Simulation summary

Ir in Fm-3m, free-standing 1.78 nm thick (111) film, 8 atomic layers, with 7.8 N atoms/nm² adsorbed in an ordered layer on the top face, 300 K, current along [10-1]
functional: DFT (r2SCAN)
remark: not checked against measurements; the adsorbed layer is unstable against desorbing as molecules
ballistic conductance divided by width (G_b/W): 33.7 G₀/nm
conductance per unit cross-section in the ballistic limit: 1.47 ×10¹⁵ S/m²
ballistic G/A as a fraction of the bulk value: 0.730
conductivity relative to bulk at the same constant relaxation time: 0.512
ballistic conductance normalised by that of the bare film for the same transport direction: 0.844

cubic RuAl (ruthenium aluminide) in Pm-3m, No. 221, freestanding (110) thin film (t = 1.9 nm), 9 monolayers, 300 K, transport along [001]
functional: DFT (r2SCAN)
remark: not checked against measurements; magnetic here, unlike the bulk, perhaps spuriously; functionals differ widely on its moments
ballistic Landauer conductance per unit width at μ − E_F = -0.2 eV: 30.1 G₀/nm
ballistic Landauer conductance per unit width at μ − E_F = -0.1 eV: 29.6 G₀/nm
ballistic Landauer conductance per unit width at μ − E_F = +0.1 eV: 27.3 G₀/nm
ballistic Landauer conductance per unit width at μ − E_F = +0.2 eV: 23.7 G₀/nm

cubic CoSi2 (cobalt disilicide) in Fm-3m, No. 225, freestanding (110) thin film (t = 0.75 nm), 4 atomic layers thick, top surface covered by an ordered chlorine overlayer at 5 atoms nm⁻², T = 300 K, current ∥ [1-10]
functional: PBEsol on rescaled r2SCAN geometries
remark: not checked against measurements
ballistic Landauer conductance per unit width at μ − E_F = -0.2 eV: 4.93 G₀/nm
ballistic Landauer conductance per unit width at μ − E_F = -0.1 eV: 5.29 G₀/nm
ballistic Landauer conductance per unit width at μ − E_F = +0.1 eV: 4.94 G₀/nm
ballistic Landauer conductance per unit width at μ − E_F = +0.2 eV: 4.81 G₀/nm

cubic IrAl in Pm-3m, No. 221, freestanding (110) thin film (t = 0.64 nm), 3 monolayers, 300 K, transport along [001]
functional: PBEsol + non-self-consistent spin-orbit coupling on rescaled r2SCAN geometries
remark: not checked against measurements
ballistic conductance divided by width (G_b/W): 8.55 G₀/nm
conductance per unit cross-section in the ballistic limit: 1.04 ×10¹⁵ S/m²
ballistic G/A as a fraction of the bulk value: 3.20
conductivity relative to bulk at the same constant relaxation time: 2.69

cubic Mo (molybdenum) in Im-3m, No. 229, freestanding (110) thin film (t = 1.12 nm), 5 monolayers, 300 K, transport along [001]
functional: DFT (r2SCAN)
remark: not checked against measurements
ballistic Landauer conductance per unit width at μ − E_F = -0.2 eV: 19.3 G₀/nm
ballistic Landauer conductance per unit width at μ − E_F = -0.1 eV: 18.9 G₀/nm
ballistic Landauer conductance per unit width at μ − E_F = +0.1 eV: 21.9 G₀/nm
ballistic Landauer conductance per unit width at μ − E_F = +0.2 eV: 24.6 G₀/nm

tetragonal MoSi2 (molybdenum disilicide) in I4/mmm, No. 139, freestanding (110) thin film (t = 0.68 nm), 3 atomic layers thick, top surface covered by an ordered nitrogen overlayer at 5.6 atoms nm⁻², T = 300 K, current ∥ [1-1-1]
functional: DFT (r2SCAN)
remark: not checked against measurements
ballistic conductance divided by width (G_b/W): 3.80 G₀/nm
conductance per unit cross-section in the ballistic limit: 0.433 ×10¹⁵ S/m²
ballistic G/A as a fraction of the bulk value: 3.20
conductivity relative to bulk at the same constant relaxation time: 1.98
ballistic conductance normalised by that of the bare film for the same transport direction: 0.764

hexagonal WC (tungsten carbide) in P-6m2, No. 187, freestanding (10-10) thin film (t = 1.26 nm), 10-atomic-layer slab, asymmetrically terminated, topmost layer C, 300 K, J ∥ [1-210]
functional: DFT (r2SCAN)
remark: not checked against measurements; magnetic here, unlike the bulk, perhaps spuriously; functionals differ widely on its moments; another spin state competes
ballistic conductance divided by width (G_b/W): 11.1 G₀/nm
conductance per unit cross-section in the ballistic limit: 0.679 ×10¹⁵ S/m²
ballistic G/A as a fraction of the bulk value: 2.57
conductivity relative to bulk at the same constant relaxation time: 2.89
relative contribution of the majority spin channel to the total ballistic conductance: 47 %

Ru in P63/mmc, free-standing 0.41 nm thick (11-20) film, 3 atomic layers, 300 K, current along [0001]
functional: PBEsol on rescaled r2SCAN geometries
remark: not checked against measurements; functionals differ widely on its moments
ballistic conductance divided by width (G_b/W): 6.29 G₀/nm
conductance per unit cross-section in the ballistic limit: 1.21 ×10¹⁵ S/m²
ballistic G/A as a fraction of the bulk value: 0.712
conductivity relative to bulk at the same constant relaxation time: 0.412

cubic CoSi (cobalt monosilicide) in P213, No. 198, freestanding (111) thin film (t = 0.51 nm), 8-atomic-layer slab, asymmetrically terminated, top ending in Co and truncated 0.71 Å above the next Si layer, 300 K, J ∥ [1-21]
functional: DFT (r2SCAN)
remark: not checked against measurements; a lower magnetic state may have been missed; magnetic here, unlike the bulk, perhaps spuriously; functionals differ widely on its moments
ballistic Landauer conductance per unit width at μ − E_F = -0.2 eV: 0.938 G₀/nm
ballistic Landauer conductance per unit width at μ − E_F = -0.1 eV: 1.42 G₀/nm
ballistic Landauer conductance per unit width at μ − E_F = +0.1 eV: 1.30 G₀/nm
ballistic Landauer conductance per unit width at μ − E_F = +0.2 eV: 1.53 G₀/nm

MoP in P-6m2, free-standing 0.8 nm thick (0001) film, 5 atomic layers, both faces Mo-terminated, with 5.5 Cl atoms/nm² adsorbed in an ordered layer on the top face, 300 K, current along [1-100]
functional: PBEsol on rescaled r2SCAN geometries
remark: not checked against measurements; the adsorbed atoms are so close that they probably repel and overlap
ballistic conductance divided by width (G_b/W): 7.55 G₀/nm
conductance per unit cross-section in the ballistic limit: 0.741 ×10¹⁵ S/m²
ballistic G/A as a fraction of the bulk value: 1.20
conductivity relative to bulk at the same constant relaxation time: 0.513

RhSi in P213, free-standing 0.81 nm thick (111) film, 12 atomic layers, unlike faces with the top one Rh-terminated and cut 0.81 Å above the next Si layer, 300 K, current along [1-21]
functional: PBEsol + non-self-consistent spin-orbit coupling on rescaled r2SCAN geometries
remark: not checked against measurements; very sensitive to the Fermi level
ballistic Landauer conductance per unit width at μ − E_F = -0.2 eV: 2.67 G₀/nm
ballistic Landauer conductance per unit width at μ − E_F = -0.1 eV: 3.56 G₀/nm
ballistic Landauer conductance per unit width at μ − E_F = +0.1 eV: 1.13 G₀/nm
ballistic Landauer conductance per unit width at μ − E_F = +0.2 eV: 0.120 G₀/nm

cubic NiAl (nickel monoaluminide) in Pm-3m, No. 221, freestanding (110) thin film (t = 1.21 nm), 6 atomic layers thick, top surface covered by an ordered chlorine overlayer at 8.6 atoms nm⁻², T = 300 K, current ∥ [001]
functional: PBEsol on rescaled r2SCAN geometries
remark: not checked against measurements; the adsorbed atoms are so close that they probably repel and overlap
ballistic conductance divided by width (G_b/W): 14.1 G₀/nm
conductance per unit cross-section in the ballistic limit: 0.897 ×10¹⁵ S/m²
ballistic G/A as a fraction of the bulk value: 0.902
conductivity relative to bulk at the same constant relaxation time: 0.675
ballistic conductance normalised by that of the bare film for the same transport direction: 0.897

cubic PtAl in P213, No. 198, freestanding (100) thin film (t = 0.73 nm), thickness: 6 atomic layers, termination on both faces: Al/Pt cut 0.92 Å above the next Al/Pt layer, temperature: 300 K, current direction: more conductive in-plane <100>
functional: RPBE on rescaled r2SCAN geometries
remark: not checked against measurements
ballistic conductance divided by width (G_b/W): 4.68 G₀/nm
conductance per unit cross-section in the ballistic limit: 0.489 ×10¹⁵ S/m²
ballistic G/A as a fraction of the bulk value: 2.11
conductivity relative to bulk at the same constant relaxation time: 1.89

Ag in Fm-3m, free-standing 0.62 nm thick (100) film, 3 atomic layers, 300 K, current along [011]
functional: PBEsol on rescaled r2SCAN geometries
remark: not checked against measurements
ballistic conductance divided by width (G_b/W): 7.62 G₀/nm
conductance per unit cross-section in the ballistic limit: 0.971 ×10¹⁵ S/m²
ballistic G/A as a fraction of the bulk value: 1.05
conductivity relative to bulk at the same constant relaxation time: 0.951

TaN in P-6m2, free-standing 1.88 nm thick (0001) film, 13 atomic layers, both faces Ta-terminated, 300 K, current along [1-100]
functional: RPBE on rescaled r2SCAN geometries
remark: not checked against measurements; functionals differ widely on its moments
ballistic conductance divided by width (G_b/W): 8.87 G₀/nm
conductance per unit cross-section in the ballistic limit: 0.363 ×10¹⁵ S/m²
ballistic G/A as a fraction of the bulk value: 8.79
conductivity relative to bulk at the same constant relaxation time: 7.66

Cu in Fm-3m, free-standing 0.76 nm thick (110) film, 6 atomic layers, 300 K, current along [001]
functional: RPBE on rescaled r2SCAN geometries
remark: not checked against measurements
ballistic Landauer conductance per unit width at μ − E_F = -0.2 eV: 9.47 G₀/nm
ballistic Landauer conductance per unit width at μ − E_F = -0.1 eV: 9.40 G₀/nm
ballistic Landauer conductance per unit width at μ − E_F = +0.1 eV: 10.2 G₀/nm
ballistic Landauer conductance per unit width at μ − E_F = +0.2 eV: 10.2 G₀/nm

cubic Ta (tantalum) in Im-3m, No. 229, freestanding (110) thin film (t = 0.7 nm), 3 atomic layers thick, top surface covered by an ordered chlorine overlayer at 6.5 atoms nm⁻², T = 300 K, current ∥ [001]
functional: DFT (r2SCAN)
remark: not checked against measurements
ballistic conductance divided by width (G_b/W): 12.1 G₀/nm
conductance per unit cross-section in the ballistic limit: 1.34 ×10¹⁵ S/m²
ballistic G/A as a fraction of the bulk value: 0.759
conductivity relative to bulk at the same constant relaxation time: 0.646
ballistic conductance normalised by that of the bare film for the same transport direction: 0.730

cubic Rh (rhodium) in Fm-3m, No. 225, freestanding (111) thin film (t = 1.1 nm), 5 atomic layers thick, top surface covered by an ordered hydrogen overlayer at 8 atoms nm⁻², T = 300 K, current ∥ [1-21]
functional: DFT (r2SCAN)
remark: not checked against measurements; magnetic here, unlike the bulk, perhaps spuriously; functionals differ widely on its moments
ballistic conductance divided by width (G_b/W): 23.7 G₀/nm
conductance per unit cross-section in the ballistic limit: 1.67 ×10¹⁵ S/m²
ballistic G/A as a fraction of the bulk value: 0.724
conductivity relative to bulk at the same constant relaxation time: 0.570
relative contribution of the majority spin channel to the total ballistic conductance: 50 %
ballistic conductance normalised by that of the bare film for the same transport direction: 0.963

cubic Pt (platinum) in Fm-3m, No. 225, freestanding (111) thin film (t = 2.26 nm), 10 monolayers, 300 K, transport along [1-21]
functional: PBEsol + non-self-consistent spin-orbit coupling
remark: not checked against measurements
ballistic conductance divided by width (G_b/W): 43.5 G₀/nm
conductance per unit cross-section in the ballistic limit: 1.49 ×10¹⁵ S/m²
ballistic G/A as a fraction of the bulk value: 0.840
conductivity relative to bulk at the same constant relaxation time: 0.728

cubic CoAl (cobalt aluminide) in Pm-3m, No. 221, freestanding (110) thin film (t = 0.8 nm), 4 atomic layers thick, top surface covered by an ordered chlorine overlayer at 8.9 atoms nm⁻², T = 300 K, current ∥ [1-10]
functional: RPBE on rescaled PBEsol geometries
remark: not checked against measurements; the adsorbed atoms are so close that they probably repel and overlap
ballistic conductance divided by width (G_b/W): 3.76 G₀/nm
conductance per unit cross-section in the ballistic limit: 0.359 ×10¹⁵ S/m²
ballistic G/A as a fraction of the bulk value: 0.857
conductivity relative to bulk at the same constant relaxation time: 0.335
ballistic conductance normalised by that of the bare film for the same transport direction: 0.653

orthorhombic NiSi (nickel monosilicide) in Pnma, No. 62, freestanding (100) thin film (t = 0.77 nm), 12 atomic layers thick, terminated on each side by Si 0.87 Å above the next Ni plane before relaxation, current in the [001] direction at 300 K
functional: RPBE on rescaled r2SCAN geometries
remark: not checked against measurements
ballistic Landauer conductance per unit width at μ − E_F = -0.2 eV: 4.92 G₀/nm
ballistic Landauer conductance per unit width at μ − E_F = -0.1 eV: 4.71 G₀/nm
ballistic Landauer conductance per unit width at μ − E_F = +0.1 eV: 3.73 G₀/nm
ballistic Landauer conductance per unit width at μ − E_F = +0.2 eV: 4.18 G₀/nm

Au in Fm-3m, free-standing 3.1 nm thick (100) film, 15 atomic layers, 300 K, current along [011]
functional: RPBE on rescaled r2SCAN geometries
remark: not checked against measurements
ballistic Landauer conductance per unit width at μ − E_F = -0.2 eV: 34.1 G₀/nm
ballistic Landauer conductance per unit width at μ − E_F = -0.1 eV: 34.5 G₀/nm
ballistic Landauer conductance per unit width at μ − E_F = +0.1 eV: 34.6 G₀/nm
ballistic Landauer conductance per unit width at μ − E_F = +0.2 eV: 34.8 G₀/nm